Calculated properties

fcc Cu Σ17(410)[001] STGB with a solute C atom, most stable site, one solute atom per 0.79 nm²
functional: DFT (r2SCAN)
nearest Cu neighbor distance of the C solute: 1.95 angstrom
Bader charge of solute C: -1.05 e
Voronoi polyhedral volume of the C solute atom: 7.7 Å3